Task: estimate the PBEsol result for monoclinic Cu2AlBS4 (C2, #5).
Answer: atomic volume 15.9 A^3/atom

Task: estimate the r²SCAN+D4 result for a neutral N vacancy (site 3 of 8) in monoclinic ordered In0.75Ga0.125Al0.125N (Cm, #8) (32 atoms per supercell, pure elements as reference).
Answer: defect formation enthalpy ΔH_f 3.31 eV

Task: estimate the r²SCAN result for Cd at the Zn position in rhombohedral Sc4Pd2NiZn (R-3m, #166) (site fraction 1/4).
Answer: ΔE_sub 0.34 eV

Task: estimate the HSE06 result for Si at the Al position in tetragonal Pt3Al (I4/mcm, #140) (site fraction 1/8).
Answer: ΔE_sub 0.89 eV

Q: What does WC give for a neutral Ni vacancy (site 5 of 5) in monoclinic Fe3PtNi8 (P2/m, #10) (24 atoms per supercell, pure elements as reference) (remark: doubtful: it includes the strain energy of another functional's geometry)?
A: The defect formation enthalpy ΔH_f is 2.10 eV.

Q: What does r²SCAN give for hexagonal Pd2Bi (P-62m, #189)?
A: The unit cell dimension a is 7.738 angstrom, the unit-cell edge length c is 3.262 angstrom, the mass density is 12.42 g cm⁻³, the mean nearest-neighbour distance is 2.773 angstrom and the shortest interatomic distance d_min is 2.723 angstrom.

Task: estimate the GFN1-xTB (tight binding) result for InAl3As2P2 (Pmm2).
Answer: Hill-averaged shear modulus G_H 26.81 GPa, modulus of elasticity (Hill average) 71.00 GPa, ΔH_mix relative to InAl3As4 (Pmm2) and InAl3P4 (Pmm2) -23.40 meV/atom, Hill-averaged Poisson ratio 0.324, empirical-model Hv 4.048 GPa and longitudinal sound velocity v_l (polycrystalline) 5.246 km/s

Q: What does N12 give for a (11-20) slab of rhombohedral Zr6AlN (R-3, #148) (12.6 Å slab)?
A: The E_vac − E_F is 3.28 eV.

Q: What does SOGGA give for a (11-20) slab of rhombohedral SrPtAl2 (R-3m, #166) (10.8 Å slab) (remark: doubtful)?
A: The density of states N(E) averaged over approximately E_F ± 0.2 eV is 0.685 states/eV per atom.

Q: What does HSE06 give for a (010) slab of monoclinic SnTiO3 (P21/m, #11) (7.5 Å slab)?
A: The electron affinity (EA) is 2.74 eV.

Task: estimate the r²SCAN result for Te at the S position (3-fold site) in monoclinic NaH2S2O4 (C2, #5) (site fraction 1/8).
Answer: calculated maximum bandgap in the neighbourhood of the Fermi energy 2.616 eV and calculated HOMO-LUMO gap 2.616 eV

Task: estimate the r²SCAN result for triclinic In2CrMnO6 (P1, #1).
Answer: unit cell dimension a 5.176 angstrom, b-axis length 5.298 angstrom and unit-cell edge length c 5.428 angstrom

Q: What does LDA give for Se at the O position (5-fold site) in monoclinic MgV2O6 (C2/m, #12) (site fraction 1/36) (remark: doubtful: it includes the strain energy of another functional's geometry)?
A: The ΔE_sub is 4.39 eV.

Q: What does HSE06+D3(BJ) give for Sb at the Te position (site 2 of 3) in trigonal ordered TiPtSe2.5Te1.5 (P3m1, #156) (site fraction 1/9)?
A: The total spin magnetic moment of the cell is 0.530 μB and the maximum site-projected spin moment is 0.220 μB.

Q: What does PBEsol give for a film, in (001) orientation, of CaCrO3 (around 8 angstroms thick, outermost oxygen swapped out for selenium)?
A: The density of states N(E) averaged over approximately E_F ± 0.2 eV is 0.405 states/eV per atom, the spin polarization near the Fermi level is 99.60 % and the maximum site-projected spin moment is 2.220 μB.

Q: What does HSE06 give for a (110) slab of cubic CoFe (Pm-3m, #221) (9.9 Å slab)?
A: The total magnetic moment per atom is 2.48 μB/atom.

Task: estimate the PET-OMat-S (machine-learned potential) result for orthorhombic Ta2Co3 (Fdd2, #43).
Answer: B_0 220 GPa

Q: What does r²SCAN+SOC give for B substituting for P (next to 4 Sc, 4 Ti and 1 Zr) in ScZrTi2P2 (I4mm) (1 in 10) (remark: doubtful: it includes the strain energy of another functional's geometry)?
A: The ΔE_sub is 3.08 eV.

Task: estimate the PBEsol result for Ge substituting for In in Mg2AuIn (P4/mmm) (1 in 8) (remark: doubtful).
Answer: ΔE_sub 0.15 eV

Q: What does PBEsol give for the (100) surface of MgAgCu2 (I-4m2) (5.8 Å film) (remark: doubtful)?
A: The E_vac − E_F is 4.25 eV.

Q: What does BEEF-vdW give for Rb substituting for Sr in Sr2Cu3O5 (Cmmm) (1 in 8)?
A: The density of states N(E) averaged over approximately E_F ± 0.4 eV is 0.287 states/eV per atom.

Q: What does r²SCAN+D3(BJ) give for neutral antisite Pt on the Zr sublattice (site 1 of 2) in trigonal Zr2SnPtSe8 (P3m1, #156) (36-atom host supercell)?
A: The average nearest-neighbor outward relaxation at the defect site is -0.126 angstrom and the maximum host-atom displacement is 0.128 angstrom.

Q: What does PBEsol give for Co at the Mo position in hexagonal MoNi3 (P63/mmc, #194) (site fraction 1/6)?
A: The density of states N(E) averaged over approximately E_F ± 0.4 eV is 1.008 states/eV per atom, the spin polarization near the Fermi level is -13.53 %, the total spin magnetic moment of the cell is 2.799 μB and the maximum site-projected spin moment is 1.757 μB.

Task: estimate the HSE06 result for Co2Pt2NiAl (C2/m).
Answer: total magnetic moment per atom 0.85 μB/atom

Q: What does PBEsol give for Mn at the Sc position (site 2 of 5) in tetragonal Sc12FeAl3 (P4/mmm, #123) (site fraction 1/24) (remark: doubtful)?
A: The total spin magnetic moment of the cell is 3.944 μB.

Q: What does r²SCAN give for Hf substituting for Y in YCuSe2 (P21/c) (1 in 8)?
A: The unit cell dimension a is 6.547 angstrom, the b-axis length is 7.249 angstrom, the unit-cell edge length c is 7.070 angstrom, the average distance from the dopant site to its 11 nearest neighbors is 3.030 angstrom and the atomic volume change ΔΩ/Ω_0 is -1.312 %.

Task: estimate the PET-MAD-S 1.6 (machine-learned potential) result for Te at the Se position in tetragonal La5CSe4 (I4, #79) (site fraction 1/12).
Answer: ΔE_sub 1.05 eV

Task: estimate the r²SCAN result for Ga3Al2P4Sb (Cm).
Answer: unit cell dimension a 13.12 angstrom, b-axis length 3.957 angstrom and unit-cell edge length c 9.690 angstrom

Q: What does HSE06 give for neutral N in an interstitial position in orthorhombic Mo4Pt3Ag (Cmm2, #35) (32-atom host supercell)?
A: The density of states N(E) averaged over approximately E_F ± 0.4 eV is 0.442 states/eV per atom.

Q: What does r²SCAN give for tetragonal TiFePt2 (I4/mmm, #139)?
A: The total magnetic moment per atom is 0.67 μB/atom.

Task: estimate the r²SCAN+SOC result for a (110) slab of tetragonal ordered Sr0.5Ca2.5Mg2 (P4/mmm, #123) (11.1 Å slab).
Answer: E_vac − E_F 3.03 eV

Q: What does PBEsol give for a neutral O interstitial in RaHfS3 (Amm2) (30-atom cell)?
A: The calculated maximum bandgap in the neighbourhood of the Fermi energy is 0.747 eV and the calculated HOMO-LUMO gap is 0.747 eV.